Computed values

| formula | space group | system | method | remark | calculated minimum direct band gap [eV] |
|---|---|---|---|---|---|
| Ba2CuAgSb2 | P-6m2 | under uniaxial strain of +2% in the [11-20] direction | B3PW91 | - | 1.286 |
| SrNiSO6 | P312 | - | revTPSS | - | 1.363 |
| rhombohedral S | R-3 | - | r2SCAN | - | 2.574 |
| C6H8N8O8 | C2/m | at 6 GPa | rVV10 | doubtful: the cell isn't fully relaxed | 0.988 |